Computed values

Formula, Case, Theory, Remark, Result
Zr in place of one Si atom 2.3 Å below the Mo/Si-terminated tetragonal MoSi2(110) surface, Zr relaxes off the site, RPBE on rescaled rev-vdW-DF2 geometries, the same calculation in rev-vdW-DF2 missed its lab check on pure metals; a host atom moved far off its site, "reaction energy ΔE for host + Zr(s) → Zr-substituted host + Si(s) 1.45 eV; solute segregation energy (zero at the corresponding site 4.5 Å deep, negative where this site is more stable) -0.45 eV"
Ge in place of one Ti atom 4.6 Å below the Si/Ti-terminated C54-TiSi2(131) surface, axes a < b < c, rev-vdW-DF2, this method missed its lab check on pure metals, reaction energy ΔE for host + Ge(s) → Ge-substituted host + Ti(s) 3.94 eV